First-principles data

TASK on r2SCAN+rVV10 geometries gives (001)-oriented polar orthorhombic HfO₂ (space group Pca2_1) between short-circuited (110)-oriented tungsten electrodes (8 cation planes thick, bcc W strained to fit the film, abrupt single-domain model, polarization counted from cubic fluorite, with 1/2 O removed for each outermost cation at its top interface, polarized away from the top interface) (remark: not checked against measurements) a through-thickness electric field in the film (positive along P, negative against it) of 3.4 MV/cm.
RPBE on r2SCAN+rVV10 geometries gives tetragonal (P4mm) BaTiO₃(001) sandwiched between short-circuited Cr(001) electrodes (17 cation planes thick, ending in BaO, bcc Cr strained to fit the film, started as one domain, polarity named as it started) (remark: not checked against measurements; the film split into two opposed domains, so its polarization and field are only means; carriers spilled into the film in r2SCAN+rVV10, so barriers and fields reflect a pinned band edge, not the interface; rough, as the potential in the film isn't linear) a through-thickness electric field in the film (positive along P, negative against it) of 0.0 MV/cm.